- KBe$_{2}$F$_{5}$ in C2, +1% [001] uniaxial strain, lateral dimensions fixed: r2SCAN calculated band gap E$_{g}$ 8.4 eV
- Ti$_{2}$Ta$_{2}$Cr$_{2}$C$_{3}$ in C2/m: PBEsol formation energy -0.5 eV/atom